Computed values

Mn3Co3Pt2 (P4mm), -1.2% uniaxial strain along [110] / PET-OMat-S (machine-learned potential) (remark: not the ground state) / strain energy per atom 1.169 meV/atom / uniaxial tensile stress (negative in compression) -2.381 GPa
BiSb₃SeTe₅ (Imm2), under biaxial strain of +0.75% in the (001) plane / PET-OMAD-S (machine-learned potential) / strain energy per atom 0.792 meV/atom / mean biaxial stress (tension positive) 0.550 GPa
Mo₂WZrN₄ (P2/m), +3% strain applied along the [010] axis / PET-MAD-S 1.6 (machine-learned potential) / strain energy per atom 9.251 meV/atom / uniaxial tensile stress (negative in compression) 9.417 GPa
rhombohedral dibismuth triselenide, (0001) plane strained biaxially by +3%, remaining dimensions unchanged / PET-OMat-S+D3(BJ) (machine-learned potential) / strain energy per atom 15.65 meV/atom / mean biaxial stress (tension positive) 2.720 GPa
1T-stannic selenide (P3̄m1), +1% strain applied along the [11̄00] axis / PBE+D3(BJ) / strain energy per atom 0.699 meV/atom / uniaxial tensile stress (negative in compression) 0.865 GPa
CdNb (Pmma), (001) plane strained biaxially by +1%, remaining dimensions unchanged / CHGNet 0.3.0 (machine-learned potential) / strain energy per atom 3.280 meV/atom / mean biaxial stress (tension positive) 2.658 GPa
Ru₄GeSi₃ (R3), uniaxial [0001] strain of +2.4%, laterally clamped / PET-OMat-S (machine-learned potential) / strain energy per atom 7.623 meV/atom / uniaxial tensile stress (negative in compression) 7.298 GPa
MgZnO2 (P3m1), -4.5% biaxial strain in the (0001) plane / DFT-PBEsol / strain energy per atom 34.11 meV/atom / mean biaxial stress (tension positive) -10.57 GPa
NbHf₅C₃N₃ (P3m1), under biaxial strain of +0.5% in the (0001) plane / CHGNet 0.3.0 (machine-learned potential) / strain energy per atom 0.673 meV/atom / mean biaxial stress (tension positive) 1.798 GPa
GeBi₄Te₇ (P3̄m1), under biaxial strain of -0.5% in the (0001) plane / GFN1-xTB (tight binding) / strain energy per atom 0.182 meV/atom / mean biaxial stress (tension positive) -0.218 GPa
rock-salt ytterbium(II) selenide (Fm3̄m), under biaxial strain of +3% in the (001) plane / DFT-PBE / strain energy per atom 18.28 meV/atom / mean biaxial stress (tension positive) 3.691 GPa
wurtzite boron nitride, under biaxial strain of -3% in the (101̄0) plane / non-SCC DFTB (tight binding) / strain energy per atom 28.97 meV/atom / mean biaxial stress (tension positive) -26.36 GPa
tetragonal lead(II) titanate (P4mm), uniaxial [110] strain of +1.5%, laterally clamped / revPBE / strain energy per atom 1.811 meV/atom / uniaxial tensile stress (negative in compression) 2.685 GPa
FeSi-type ruthenium monosilicide (P2₁3), -3% strain applied along the [111] axis / DFT-PBEsol / strain energy per atom 13.96 meV/atom / uniaxial tensile stress (negative in compression) -11.36 GPa
titanium(IV) oxide (TiO₂) (P6₂22), applied [11̄00]–[112̄0] shear of +3% / Buckingham (force field) / strain energy per atom 0.757 meV/atom / τ 0.378 GPa
wurtzite aluminum monophosphide, -1% strain applied along the [11̄00] axis / GFN1-xTB (tight binding) / strain energy per atom 0.678 meV/atom / uniaxial tensile stress (negative in compression) -1.011 GPa